Calculated properties

At the r²SCAN level, In$_{4}$Al$_{3}$P$_{6}$As (space group R3m, No. 160) shows a ΔH$_{f}$ of -0.49 eV atom⁻¹.

At the rev-vdW-DF2 level, HfSnPt2Se8 (space group C2/m) shows a ΔH$_{f}$ of -0.58 eV atom⁻¹.

According to DFT-LDA, HfTa$_{2}$S$_{2}$Se$_{4}$ (space group P3m1, No. 156) (remark: doubtful: it includes the strain energy of another functional's geometry) has a ΔH$_{f}$ of -1.04 eV atom⁻¹.

At the MS-B86bl level, cobalt tetraborate (space group Cmcm, No. 63) (spins ferromagnetic) (remark: doubtful: it includes the strain energy of another functional's geometry) shows a ΔH$_{f}$ of -2.04 eV atom⁻¹.

At the GGA-PBEsol level, NbCo$_{4}$Al$_{5}$ (space group P4/mmm, No. 123) shows a ΔH$_{f}$ of -0.55 eV atom⁻¹.

According to DFT-LDA, Ga<sub>2</sub>Au<sub>2</sub>Ce (space group I4/mmm, tetragonal) has a ΔH$_{f}$ of -0.58 eV atom⁻¹.

According to GGA-PBEsol, Ba$_{2}$Cu$_{2}$PAs (space group P$\bar{6}$m2, No. 187) has a ΔH$_{f}$ of -0.76 eV atom⁻¹.

At the GGA-PBEsol level, La$_{2}$W$_{2}$C$_{3}$ (space group C2/m, No. 12) shows a ΔH$_{f}$ of -0.18 eV atom⁻¹.